Simulation summary

According to PBEsol, AsMo<sub>3</sub>P<sub>2</sub> (space group R32) has a polycrystalline longitudinal sound velocity of 7.083 km/s, a polycrystalline transverse sound velocity of 4.064 km/s and a Debye temperature from elastic wave velocities of 548.4 K.
According to PBEsol, La<sub>2</sub>LiSi<sub>2</sub>Zn (space group P-6m2) (remark: without LO-TO splitting) has a highest optical phonon frequency at Γ of 467 cm^-1.
According to HSE12s, In<sub>2</sub>PdY<sub>3</sub> (space group P-3m1) has a calculated band gap E<sub>g</sub> of 0.00 eV.
At the rVV10 level, HfS<sub>6</sub>Zr<sub>2</sub> (space group C2/m) (remark: doubtful) shows an electron band mass of 0.67 m0.
At the HSE06+BSE level, α-PbO2-type GeO<sub>2</sub> (space group Pbcn) (shear strain of +1.5% between the [010] and [100] directions) shows a refractive index at 589 nm including excitonic effects of 2.019. In the lab, unstrained GeO2 (amorphous) shows a refractive index of 1.607 (at 589 nm).
At the PBEsol level, CGaNSi (space group P3m1) shows a V/N of 10.8 Å³ per atom.
According to BLYP, Al<sub>2</sub>InNSb<sub>2</sub> (space group Cm) (remark: doubtful: it includes the strain energy of another functional's geometry) has a formation enthalpy of -0.32 eV/atom.
According to LDA, AsTeS2 (space group P1) has a calculated band gap E<sub>g</sub> of 0.43 eV.